DFT results

CsRbIrF₆ (P312) by r2SCAN -> m_e* 29.00 m₀